First-principles data

We ran transition-state theory on optB88-vdW//r2SCAN+rVV10 (no better than guessing on published processes) on the initial uptake of AlCl3 with no inhibitor on pristine W(110) compared with an amorphous Si₃N₄ surface carrying 4.3 NH₂ and 4.3 NH groups per nm² (precursor at 10 Pa) (remark: r2SCAN+rVV10 missed its lab check on sticking probabilities; first steps on ideal surfaces, not a film's selectivity; one patch of a glass that a learned potential made; the slab has a lower form; this approach missed its lab check on selectivity; uptake on Si3N4 may be too high; uptake on W(110) may be too high) and found that its decadic logarithm of the uptake rate ratio r(W(110))/r(Si₃N₄) at 150 °C is 0.0, its decadic logarithm of the uptake rate ratio r(W(110))/r(Si₃N₄) at 250 °C is 0.0 and its decadic logarithm of the uptake rate ratio r(W(110))/r(Si₃N₄) at 350 °C is 0.0.